Computed values

Ag2ZnSiSSe3 in Cm, Cm ordered phase, 50% dissimilar pairs by HSE06 => ΔE relative to the Cm ordered structure (67% unlike pairs) -20.54 meV per atom
Cd3AlGa2Bi3Te3 in Cc by HSE06 (remark: doubtful: it includes the strain energy of another functional's geometry) => ΔE relative to the Cm ordered structure (67% unlike pairs) -0.069 meV per atom
Ag2HgSiSeTe3 in P1 by PBEsol => ΔE relative to the Cm ordered structure (67% unlike pairs) 59.93 meV per atom
Cu2HgSiSeTe3 in Cm, Cm ordered phase, 50% dissimilar pairs by HSE06 (remark: doubtful: it includes the strain energy of another functional's geometry) => ΔE relative to the Cm ordered structure (67% unlike pairs) 97.09 meV per atom
MgCu2SiSSe3 in Cm, Cm ordered phase, 50% dissimilar pairs by HSE06 => ΔE relative to the Cm ordered structure (67% unlike pairs) 18.23 meV per atom
CdIn2SnAs3P in P1 by PBEsol => ΔE relative to the Cm ordered structure (67% unlike pairs) 7.768 meV per atom
Cs3PSeS2 in Cc by vdW-DF3-opt1 (remark: doubtful: it includes the strain energy of another functional's geometry) => ΔE relative to the Cm ordered structure (67% unlike pairs) -0.593 meV per atom